Computed values

compound	functional	remark	result
cubic Cs(100)/tetragonal V8N(100)	r2SCAN+rVV10	-	interfacial work of separation 1.13 J/m2; d_min (film–substrate) 3.40 Å; Φ(film) − Φ(substrate) -2.82 eV
trigonal MgO2H2(0001)/cubic CdTe(110)	r2SCAN+rVV10	-	interfacial work of separation 0.176 J/m2; d_min (film–substrate) 2.76 Å; interfacial dipole -0.176 eV
rhombohedral TeO3(01-12)/orthorhombic GeAsSe(001)	r2SCAN+rVV10	-	interfacial work of separation 1.04 J/m2; d_min (film–substrate) 1.76 Å; interfacial dipole 3.17 eV
tetragonal MgF2(100)/tetragonal CaCrO4(100)	r2SCAN+rVV10	-	interfacial work of separation 0.383 J/m2; d_min (film–substrate) 2.04 Å; interfacial dipole 0.413 eV
rhombohedral PtCoO2(01-12)/trigonal MgCl2(0001)	r2SCAN+rVV10	this method failed a lab check: work of separation	interfacial work of separation 0.330 J/m2
P42/mnm MgF2(100) on Pnma LaGaO3(100)	r2SCAN+rVV10	-	interfacial work of separation 1.65 J/m2; d_min (film–substrate) 1.95 Å; interfacial dipole 1.34 eV
P-6m2 ZrTe(11-20) on Imma Ca3GeO(110)	r2SCAN+rVV10	this method failed a lab check: work of separation	interfacial work of separation 1.72 J/m2
hexagonal Ti5Si3(10-10)/orthorhombic ZrO2(110)	r2SCAN+rVV10	this method failed a lab check: work of separation	interfacial work of separation 3.01 J/m2
cubic BaO(100)/monoclinic La2Si2O7(011)	r2SCAN+rVV10	-	interfacial work of separation 1.05 J/m2; d_min (film–substrate) 2.28 Å; interfacial dipole 0.0835 eV
hexagonal MoTe2(0001)/cubic HfO2(111), coincidence cell 2	r2SCAN+rVV10	-	interfacial work of separation 0.342 J/m2; d_min (film–substrate) 3.22 Å; interfacial dipole 0.0539 eV
cubic Cs(110)/trigonal MgBr2(0001)	r2SCAN+rVV10	this method failed a lab check: work of separation	interfacial work of separation 0.120 J/m2
cubic ZnTe(111)B/rhombohedral Sb2Te3(0001)	r2SCAN+rVV10	-	interfacial work of separation 0.374 J/m2; d_min (film–substrate) 2.70 Å; interfacial dipole 1.36 eV